According to HSE06 (partly with r²SCAN force constants) + T-matrix and Boltzmann transport, a Li_Ga center in wurtzite GaN (neutral, 2 unpaired electrons, 1e20 defects/cm³, 300 K, relaxation-time approximation) (remark: the same calculation in r2SCAN missed its lab check; leaves out scattering by the defect's spin or reorientation; the change in the bonds probably reaches beyond the atoms calculated; from a small supercell, whose images affect the defect strongly; rough, as its distortion may be an artifact of one k-point) has a phonon frequency (below which 50% of the heat is carried) of 1.9 THz and a phonon mean free path (below which 50% of the heat is carried) of 750 nm. At the r²SCAN+rVV10 level, a Si dangling bond (backed by two O and one Si) near the interface of SiO2 on Si(001) (model 2) (0.9 Å into the amorphous SiO2 from interface 1, total charge 0, reaction: Si-Cl + H2O → Si-OH + HCl) (remark: one path at one site in one model; not checked against measurements) shows an energy of the initial state relative to the neutral passivated site alone and H2O in the gas of -0.44 eV, an energy of the transition state relative to the neutral passivated site alone and H2O in the gas of 0.97 eV and an energy of the final state relative to the neutral passivated site alone and H2O in the gas of -0.66 eV. At the ωB97M-V/SMD//B3LYP-D4 with 12 explicit outer waters level, the water-solvated [Au(C2H8N2)(OH)] complex (linear, singlet, ligand bound by 1 amine N; ligand, in any protonation state: ethylenediamine) shows a total intrinsic atomic orbital charge on the outer waters of -0.24 e. According to HISS + one-dimensional multiphonon theory with HSE06 coupling, the (V_N + Ge_Al) complex in wurtzite AlN (P63mc, no. 186) (net spin 0 μB at charge -2 and 1 μB at charge -3) (remark: such values missed their lab check badly, and real capture can be far faster) has a direct multiphonon capture cross-section at 300 K (electron capture at charge -2) of 7.5e-20 cm².